Calculated properties

[RPBE//r2SCAN+rVV10] GaSb(110) surface without adsorbates, reaction As2(g) → As2* (adsorption of a growth species), 1.58 nm² supercell (remark: not checked against measurements; includes a rearrangement of the surface): energy of the adsorbed system relative to the separated surface and adsorbate = -0.62 eV
[RPBE//r2SCAN+rVV10] bare (111)B face of InAs reconstructed with 2×2 periodicity, reaction P2(g) → P2* (adsorption of a growth species), 1.92 nm² supercell (remark: not checked against measurements; a bond of the slab itself opens): energy of the adsorbed system relative to the separated surface and adsorbate = 0.01 eV